crystal, symmetry, theory, remark, result
Ba4Bi2O, I4mm, Boltzmann equation in the hybrid HSE06, -, off-diagonal share of the lattice thermal conductivity at 300 K in an HSE06 BTE calculation 9.28 %; lattice thermal conductivity anisotropy κ_max/κ_min at 300 K (HSE06) 2.15; HSE06 lattice thermal conductivity along the least conductive direction at 300 K 0.68 W/m·K; mean fractional phonon linewidth ⟨Γ/ω⟩ at T = 300 K from HSE06 3.9 %; average lattice thermal conductivity at 300 K from the Boltzmann transport equation (HSE06) 1.20 W/m·K
orthorhombic ZnSnN2, Pna21, Boltzmann equation in the hybrid HSE06, -, "off-diagonal share of the lattice thermal conductivity at 300 K in an HSE06 BTE calculation 0.55 %; lattice thermal conductivity anisotropy ratio κ_max/κ_min at 300 K (BTE, HSE06) 1.08; HSE06 Boltzmann-transport lattice thermal conductivity κl along the poorest-conducting direction at 300 K 44.31 W/m·K; HSE06-BTE average phonon linewidth normalized by frequency at 300 K 0.43 %; HSE06 lattice thermal conductivity κ_lat at 300 K, averaged over x, y and z 46.0 W/m·K"
AlSbTeZn, R3m, Boltzmann equation in the hybrid HSE06, -, "off-diagonal share of the lattice thermal conductivity at 300 K in an HSE06 BTE calculation 0.00 %; lattice thermal conductivity anisotropy ratio κ_max/κ_min at 300 K (BTE, HSE06) 1.13; HSE06 lattice thermal conductivity along the least conductive direction at 300 K 14.2 W/m·K; HSE06-BTE average phonon linewidth normalized by frequency at 300 K 0.60 %; average lattice thermal conductivity at 300 K from the Boltzmann transport equation (HSE06) 15.44 W/m·K"
BaGeNa2O4, I-42m, Boltzmann equation in the hybrid HSE06, -, "off-diagonal share of the lattice thermal conductivity at 300 K in an HSE06 BTE calculation 17.51 %; lattice thermal conductivity anisotropy ratio κ_max/κ_min at 300 K (BTE, HSE06) 1.43; HSE06 Boltzmann-transport lattice thermal conductivity κl along the poorest-conducting direction at 300 K 1.58 W/m·K; HSE06-BTE average phonon linewidth normalized by frequency at 300 K 4.64 %; HSE06 lattice thermal conductivity κ_lat at 300 K, averaged over x, y and z 2.04 W/m·K"
CdGa4Sb4Se, R3m, Boltzmann equation in the hybrid HSE06, -, "off-diagonal share of the lattice thermal conductivity at 300 K in an HSE06 BTE calculation 0.75 %; lattice thermal conductivity anisotropy ratio κ_max/κ_min at 300 K (BTE, HSE06) 1.63; HSE06 Boltzmann-transport lattice thermal conductivity κl along the poorest-conducting direction at 300 K 8.08 W/m·K; HSE06-BTE average phonon linewidth normalized by frequency at 300 K 0.81 %; average lattice thermal conductivity at 300 K from the Boltzmann transport equation (HSE06) 11.48 W/m·K; HSE06 mean lattice thermal conductivity κ_lat at 300 K including boundary scattering in 20 nm grains 2.5 W/m·K"
V2O3, C2/c, Boltzmann equation in the hybrid HSE06, -, off-diagonal share of the lattice thermal conductivity at 300 K in an HSE06 BTE calculation 1.65 %; HSE06-BTE average phonon linewidth normalized by frequency at 300 K 0.99 %
calcium metavanadate, C2/m, Boltzmann equation in the hybrid HSE06, -, "off-diagonal share of the lattice thermal conductivity at 300 K in an HSE06 BTE calculation 11.65 %; lattice thermal conductivity anisotropy ratio κ_max/κ_min at 300 K (BTE, HSE06) 3.21; HSE06 Boltzmann-transport lattice thermal conductivity κl along the poorest-conducting direction at 300 K 1.82 W/m·K; HSE06-BTE average phonon linewidth normalized by frequency at 300 K 3.68 %; average lattice thermal conductivity at 300 K from the Boltzmann transport equation (HSE06) 3.59 W/m·K; HSE06 mean lattice thermal conductivity κ_lat at 300 K including boundary scattering in 20 nm grains 2.55 W/m·K"
corundum-type Mg4Ta2O9, P-3c1, Boltzmann equation in the hybrid HSE06, -, "off-diagonal share of the lattice thermal conductivity at 300 K in an HSE06 BTE calculation 7.66 %; lattice thermal conductivity anisotropy ratio κ_max/κ_min at 300 K (BTE, HSE06) 1.14; HSE06 Boltzmann-transport lattice thermal conductivity κl along the poorest-conducting direction at 300 K 6.86 W/m·K; HSE06-BTE average phonon linewidth normalized by frequency at 300 K 1.73 %; average lattice thermal conductivity at 300 K from the Boltzmann transport equation (HSE06) 7.19 W/m·K; HSE06 mean lattice thermal conductivity κ_lat at 300 K including boundary scattering in 20 nm grains 2.58 W/m·K"
LaMgB5O10, P21/c, Boltzmann equation in the hybrid HSE06, -, off-diagonal share of the lattice thermal conductivity at 300 K in an HSE06 BTE calculation 14.47 %; HSE06-BTE average phonon linewidth normalized by frequency at 300 K 1.13 %
BeO4Y2, Pnma, Boltzmann equation in the hybrid HSE06, -, "off-diagonal share of the lattice thermal conductivity at 300 K in an HSE06 BTE calculation 12.74 %; lattice thermal conductivity anisotropy ratio κ_max/κ_min at 300 K (BTE, HSE06) 1.46; HSE06 Boltzmann-transport lattice thermal conductivity κl along the poorest-conducting direction at 300 K 3.58 W/m·K; mean fractional phonon linewidth ⟨Γ/ω⟩ at T = 300 K from HSE06 4.2 %; average lattice thermal conductivity at 300 K from the Boltzmann transport equation (HSE06) 4.15 W/m·K"
BiBrSbSe, R-3m, Boltzmann equation in the hybrid HSE06+D3, relaxed again to a c axis 10% shorter than its try's, off-diagonal share of the lattice thermal conductivity at 300 K in an HSE06 BTE calculation 3.51 %; HSE06-BTE average phonon linewidth normalized by frequency at 300 K 2.24 %
Al6C3N2, R-3m, Boltzmann equation in the hybrid HSE06, -, "off-diagonal share of the lattice thermal conductivity at 300 K in an HSE06 BTE calculation 1.16 %; lattice thermal conductivity anisotropy ratio κ_max/κ_min at 300 K (BTE, HSE06) 1.58; HSE06 Boltzmann-transport lattice thermal conductivity κl along the poorest-conducting direction at 300 K 29.48 W/m·K; HSE06-BTE average phonon linewidth normalized by frequency at 300 K 0.75 %; HSE06 lattice thermal conductivity κ_lat at 300 K, averaged over x, y and z 40.8 W/m·K"
K3Cd2SbO6, C2/m, Boltzmann equation in the hybrid HSE06, -, "off-diagonal share of the lattice thermal conductivity at 300 K in an HSE06 BTE calculation 9.00 %; lattice thermal conductivity anisotropy ratio κ_max/κ_min at 300 K (BTE, HSE06) 1.40; HSE06 lattice thermal conductivity along the least conductive direction at 300 K 2.80 W/m·K; HSE06-BTE average phonon linewidth normalized by frequency at 300 K 3.60 %; average lattice thermal conductivity at 300 K from the Boltzmann transport equation (HSE06) 3.47 W/m·K"
Cd4OS3, P-43m, Boltzmann equation in the hybrid HSE06, -, "off-diagonal share of the lattice thermal conductivity at 300 K in an HSE06 BTE calculation 1.69 %; lattice thermal conductivity anisotropy ratio κ_max/κ_min at 300 K (BTE, HSE06) 1.00; HSE06 Boltzmann-transport lattice thermal conductivity κl along the poorest-conducting direction at 300 K 8.02 W/m·K; HSE06-BTE average phonon linewidth normalized by frequency at 300 K 1.08 %; average lattice thermal conductivity at 300 K from the Boltzmann transport equation (HSE06) 8.02 W/m·K; HSE06 mean lattice thermal conductivity κ_lat at 300 K including boundary scattering in 20 nm grains 2.25 W/m·K"
CuLuO2, R-3m, Boltzmann equation in the hybrid HSE06, -, "off-diagonal share of the lattice thermal conductivity at 300 K in an HSE06 BTE calculation 0.38 %; lattice thermal conductivity anisotropy ratio κ_max/κ_min at 300 K (BTE, HSE06) 1.48; HSE06 Boltzmann-transport lattice thermal conductivity κl along the poorest-conducting direction at 300 K 22.40 W/m·K; HSE06-BTE average phonon linewidth normalized by frequency at 300 K 1.34 %; HSE06 lattice thermal conductivity κ_lat at 300 K, averaged over x, y and z 26.0 W/m·K"
Ga2O7Si2, P21/c, Boltzmann equation in the hybrid HSE06, -, "off-diagonal share of the lattice thermal conductivity at 300 K in an HSE06 BTE calculation 3.61 %; lattice thermal conductivity anisotropy ratio κ_max/κ_min at 300 K (BTE, HSE06) 1.29; HSE06 Boltzmann-transport lattice thermal conductivity κl along the poorest-conducting direction at 300 K 8.59 W/m·K; HSE06-BTE average phonon linewidth normalized by frequency at 300 K 1.52 %; average lattice thermal conductivity at 300 K from the Boltzmann transport equation (HSE06) 10.10 W/m·K; HSE06 mean lattice thermal conductivity κ_lat at 300 K including boundary scattering in 20 nm grains 3.22 W/m·K"
AgAlSnTe4, I-4, Boltzmann equation in the hybrid HSE06, -, off-diagonal share of the lattice thermal conductivity at 300 K in an HSE06 BTE calculation 1.86 %; lattice thermal conductivity anisotropy κ_max/κ_min at 300 K (HSE06) 1.18; HSE06 lattice thermal conductivity along the least conductive direction at 300 K 2.16 W/m·K; mean fractional phonon linewidth ⟨Γ/ω⟩ at T = 300 K from HSE06 1.8 %; average lattice thermal conductivity at 300 K from the Boltzmann transport equation (HSE06) 2.29 W/m·K
AsHfTe, Immm, Boltzmann equation in the hybrid HSE06, -, off-diagonal share of the lattice thermal conductivity at 300 K in an HSE06 BTE calculation 0.53 %; HSE06-BTE average phonon linewidth normalized by frequency at 300 K 0.30 %
neodymium oxyselenide, P-3m1, Boltzmann equation in the hybrid HSE06, -, "off-diagonal share of the lattice thermal conductivity at 300 K in an HSE06 BTE calculation 1.00 %; lattice thermal conductivity anisotropy ratio κ_max/κ_min at 300 K (BTE, HSE06) 1.51; HSE06 Boltzmann-transport lattice thermal conductivity κl along the poorest-conducting direction at 300 K 9.29 W/m·K; HSE06-BTE average phonon linewidth normalized by frequency at 300 K 1.30 %; HSE06 lattice thermal conductivity κ_lat at 300 K, averaged over x, y and z 12.4 W/m·K"
orthorhombic nickel orthoarsenate, -, Boltzmann equation in the hybrid HSE06, -, off-diagonal share of the lattice thermal conductivity at 300 K in an HSE06 BTE calculation 3.48 %; HSE06-BTE average phonon linewidth normalized by frequency at 300 K 1.42 %
ordered Mg0.75Cd0.25S, P-43m, Boltzmann equation in the hybrid HSE06, -, "off-diagonal share of the lattice thermal conductivity at 300 K in an HSE06 BTE calculation 2.00 %; lattice thermal conductivity anisotropy ratio κ_max/κ_min at 300 K (BTE, HSE06) 1.00; HSE06 Boltzmann-transport lattice thermal conductivity κl along the poorest-conducting direction at 300 K 13.22 W/m·K; HSE06-BTE average phonon linewidth normalized by frequency at 300 K 0.90 %; HSE06 lattice thermal conductivity κ_lat at 300 K, averaged over x, y and z 13.2 W/m·K"
chalcopyrite CdSiAs2, I-42d, Boltzmann equation in the hybrid HSE06, -, "off-diagonal share of the lattice thermal conductivity at 300 K in an HSE06 BTE calculation 1.35 %; lattice thermal conductivity anisotropy ratio κ_max/κ_min at 300 K (BTE, HSE06) 1.10; HSE06 Boltzmann-transport lattice thermal conductivity κl along the poorest-conducting direction at 300 K 7.93 W/m·K; HSE06-BTE average phonon linewidth normalized by frequency at 300 K 0.93 %; HSE06 lattice thermal conductivity κ_lat at 300 K, averaged over x, y and z 8.45 W/m·K"
calcium ferrite-type CaAl2O4, -, Boltzmann equation in the hybrid HSE06, -, "off-diagonal share of the lattice thermal conductivity at 300 K in an HSE06 BTE calculation 5.86 %; lattice thermal conductivity anisotropy ratio κ_max/κ_min at 300 K (BTE, HSE06) 2.32; HSE06 Boltzmann-transport lattice thermal conductivity κl along the poorest-conducting direction at 300 K 9.26 W/m·K; HSE06-BTE average phonon linewidth normalized by frequency at 300 K 1.06 %; HSE06 lattice thermal conductivity κ_lat at 300 K, averaged over x, y and z 13.6 W/m·K"
LaSiTe3, P21/c, Boltzmann equation in the hybrid HSE06, -, "off-diagonal share of the lattice thermal conductivity at 300 K in an HSE06 BTE calculation 16.74 %; lattice thermal conductivity anisotropy ratio κ_max/κ_min at 300 K (BTE, HSE06) 1.41; HSE06 Boltzmann-transport lattice thermal conductivity κl along the poorest-conducting direction at 300 K 0.71 W/m·K; HSE06-BTE average phonon linewidth normalized by frequency at 300 K 1.96 %; HSE06 lattice thermal conductivity κ_lat at 300 K, averaged over x, y and z 0.857 W/m·K"